Simulation summary

compound & case & functional & remark & C_Q(¹⁷O) [MHz] \\
\hline
a-InGaZnO4 model prepared by cooling at 3 K/ps & O atom (bonded to 2 In and 1 Ga; to 2 In, 1 Ga and 1 Zn without the defect; 2.78 Å from the defect) at an O vacancy holding one H (charge -1; as H on metal; the missing O was bonded to 1 In, 1 Ga and 1 Zn; nearest metals In at 1.7 Å, Ga at 1.8 Å, Zn at 2.1 Å, Zn at 2.8 Å and Ga at 3.1 Å) & HSE06 on r²SCAN geometries & such values missed their lab check; a learned potential made the glass; metals trap two of the electrons, and in HSE06 such forms are almost never as stable as charge +1 & 5.18 \\